amorphous In-Ga-Zn oxide (In:Ga:Zn = 5:1:3), O atom (bonded to 2 In and 2 Zn; to 2 In and 1 Zn without the defect; 2.53 Å from the defect) at an O vacancy holding one H (charge -1; as H on metal; the missing O was bonded to 2 In and 2 Zn; nearest metals In at 1.7 Å, In at 2.0 Å, Zn at 2.3 Å, Zn at 2.9 Å and Ga at 3.6 Å); r2SCAN (remark: such values missed their lab check; a learned potential made the glass; it may ionize in a larger cell; metals trap two of the electrons, and in HSE06 such forms are almost never as stable as charge +1); nuclear quadrupole coupling constant C_Q of ¹⁷O 2.51 MHz; η (EFG) 0.67
gas-phase dissociative electron attachment e⁻ + AlCl2(dmae) → AlCl(dmae)⁻ + Cl, dmae: 2-dimethylaminoethoxo; CCSD(T)//ωB97X-D3(BJ) (remark: not checked against measurements); thermodynamic threshold (T = 0 K) 4.39 eV